DFT results

alpha-aluminium oxide, Bi atom occupying an Al lattice site, charge +1, spin 1/2, about C3 symmetry, nucleus: Al with 6 O at 1.84 to 2.01 Å, 2.93 Å from the atom with the most spin | PBEsol on HSE06 geometries (remark: the isotropic part lacks core polarization) | isotropic hyperfine parameter a for ²⁷Al -3.33 MHz | axial part b of the aluminum-27 hyperfine interaction (A∥ = A_iso + 2b) 0.27 MHz
wurtzite aluminium nitride [No. 186], Os atom occupying an Al lattice site, charge -2, spin 3/2, about C3v symmetry, nucleus: Al with 4 N at 1.83 to 1.91 Å, 3.36 Å from the atom with the most spin, mean of 3 alike | HSE06 (remark: the isotropic part lacks core polarization) | isotropic hyperfine parameter a for ²⁷Al 5.15 MHz | axial part b of the aluminum-27 hyperfine interaction (A∥ = A_iso + 2b) 0.47 MHz